crystal  space group  case  functional  result
Pt3NiTe4  R3m  -  rev-vdW-DF2  unit-cell edge length a 3.945 Å; unit-cell edge length c 39.80 Å; density 10.72 g cm⁻³; mean nearest-neighbour (NN) spacing 2.590 Å
Na3Fe3TeO8  C2/m  -  PBE+U  unit-cell edge length a 10.99 Å; cell parameter along the b axis 6.225 Å; unit-cell edge length c 6.600 Å; β (conventional cell) 123.1 degrees
BaSrOSe  P4/mmm, No. 123  at 6 GPa  GGA-PBE  unit-cell edge length a 4.053 Å; unit-cell edge length c 6.061 Å; density 5.336 g cm⁻³; mean nearest-neighbour (NN) spacing 2.866 Å; shortest O–X distance (X in the first shell) 2.866 Å; longest O–X distance (X = first-shell neighbor) 3.030 Å
Cd<sub>2</sub>HgTe<sub>3</sub>  C222, No. 21  +2% biaxial strain in the (001) plane  GGA-PBE  unit-cell edge length a 6.765 Å; cell parameter along the b axis 20.29 Å; unit-cell edge length c 6.457 Å; density 6.058 g cm⁻³; mean nearest-neighbour (NN) spacing 2.883 Å; shortest Te–X distance (X in the first shell) 2.881 Å